NH<sub>2</sub>/H-terminated Si(100)-(2×1) (one of each per dimer, all NH<sub>2</sub> on the same side of the dimer row), I atom (in H2ISi; bonded to Si) of reacted SiH2I2 (split into H2ISi (on N) and I (with no bond to the surface)), coverage = 0.85/nm2 by r2SCAN ΔSCF on r2SCAN+rVV10 geometries (remark: not checked against measurements; other products may be lower) → core-level I 3d5/2 binding-energy shift (relative to I bonded to Si in gaseous SiH2I2) -1.76 eV, initial-state part of the I 3d5/2 shift (relative to I bonded to Si in gaseous SiH2I2) -0.41 eV, final-state (screening) part of the I 3d5/2 shift (relative to I bonded to Si in gaseous SiH2I2) -1.35 eV
clean monoclinic ZrO<sub>2</sub>(-111) surface, I atom (bonded to Hf, and to 2 Zr of the surface) of intact adsorbed HfI4, coverage = 0.75/nm2 by PBEsol ΔSCF on r2SCAN+rVV10 geometries (remark: not checked against measurements) → core-level I 3d5/2 binding-energy shift (relative to I bonded to Hf in gaseous HfI4) -1.79 eV